Calculated properties

near-interface N_Si–H complex in SiO2/Si(001) model 3, Si side of interface 1, d = 7.3 Å by r²SCAN (remark: one site in one model; not checked against measurements) → binding energy of H relative to a free H atom (positive if bound), charge state +1 before and after binding 2.37 eV
wurtzite ZnS with Ca on 4.17% of the cation sites, stress-free, one quasi-random Zn46Ca2S48 cell by r²SCAN (remark: not checked against measurements) → static dielectric constant perpendicular to c at fixed strain 8.28, static dielectric constant parallel to c at constant strain, ε_∥^S 8.83, ε_xx^∞ (x ⊥ c) 5.28, high-frequency relative permittivity ε_∞ along c 5.38
clean Si0.25Ge0.75(001)-2×1, band of the Si-Si stretch of SiH3 bonded to Si (mixed with the motion of the slab's own bonds; one mode per cell) at the reacting site after the step Si2H6(g) → Si2H5* + H* (at the two atoms of one dimer (bare Si and bare Si)), A_cell = 2.5 nm² by r2SCAN+rVV10 (remark: the product may have lower forms) → mean internuclear distance r of the bonds taking part in the stretch 2.344 Å, bond-projected interatomic force constant in Cartesian coordinates 9.2 eV/Å², weight of the assigned motion in the band 48 %
gaseous Si(OMe)2(OEt), name: ethoxodimethoxosilicon by binary-encounter-Bethe (BEB) theory on G0W0 levels//ωB97X-D3(BJ) (remark: not checked against measurements) → total ionisation cross section σ_ion for 50 eV electrons 18.6 Å², total ionisation cross section σ_ion for 70 eV electrons 20.0 Å², total ionisation cross section σ_ion for 100 eV electrons 19.8 Å², total ionisation cross section σ_ion for 200 eV electrons 16.1 Å², total ionisation cross section σ_ion for 500 eV electrons 9.60 Å², total ionisation cross section σ_ion for 1000 eV electrons 5.85 Å²
ferroelectric LiNbO3 (space group R3c), Pd on Nb's site, with the pure elements as reservoirs by HSE (remark: a hybrid suits this metal reservoir poorly; not checked against measurements) → energy of formation for net charge -3 with the electron chemical potential at the VBM 18.42 eV, energy of formation for net charge -4 with the electron chemical potential at the VBM 22.94 eV
C dangling bond (backed by three Si, a C adatom over a second-layer C) with added F near the interface of SiO2 on the polar faces of 4H-SiC (model 2), 0.4 Å inside the amorphous SiO2 layer from interface 1, which it forms with the Si face ((0001)) of 4H-SiC by HSE (remark: one site in one model) → total spin moment in charge state 0 0.00 Bohr magnetons, nearest-neighbor distance of the F atom, to C, charge state 0 1.329 Å, partial charge of the fluorine atom from intrinsic atomic orbitals, charge state 0 -0.25 e
MoCl4* + H* → MoCl3* + HCl* over the Mo/Si-terminated (110) face of tetragonal MoSi2 by harmonic transition-state theory on rev-vdW-DF2 (remark: this method missed its lab check on barriers; the path's real top is probably higher; only an estimate, as no saddle converged) → log₁₀(k_1/s⁻¹), forward step, per site with θ = 1 for each adsorbed reactant, T = 200 °C -5.3, log₁₀(k_1/s⁻¹), forward step, per site with θ = 1 for each adsorbed reactant, T = 300 °C -1.7, log₁₀(k_1/s⁻¹), forward step, per site with θ = 1 for each adsorbed reactant, T = 400 °C 0.7, lg(k_rev/s⁻¹) at 300 °C, site-normalised, unit coverages 11.1
hydroxylated monoclinic HfO2(-111), with 2.3 terminal OH and 2.3 bridging OH per nm², O atom (in H2O2Zr; bonded to H and Zr, and to Hf of the surface) of the adsorbed product of the step O-H* + O-Zr(OH)3* → (O)2Zr(OH)2* + H2O (earlier: ZrCl4 binds at O-H and loses Cl as HCl, then H2O replaces the grafted group's Cl with OH, releasing HCl (three times)), coverage 0.76 per nm² by r2SCAN on r2SCAN+rVV10 geometries (remark: the product may have lower forms) → Bader effective charge of oxygen in the ground state -1.34 e, Bader charge of O with the core hole (hole charge included) -0.85 e, screening electrons gained by the adsorbate with the core hole (Bader count, which overstates charge transfer) 0.28